Simulation summary

Task: estimate the transition-state theory on RPBE//r2SCAN+rVV10 result for the etch step (*Si)SiF3 → *SiF + SiF2(g) (SiF2 leaving; once the site has reacted with 2 HF) on Si(111) with one H on each top Si atom (1.15 nm² cell) (remark: r2SCAN+rVV10 missed its lab check on barriers).
Answer: log10 of the rate constant of the barrier-crossing step at 25 °C, with k in s⁻¹ -21.8, log10 of the rate constant of the barrier-crossing step at 250 °C, with k in s⁻¹ -6.6 and log10 of the rate constant of the barrier-crossing step at 600 °C, with k in s⁻¹ 1.5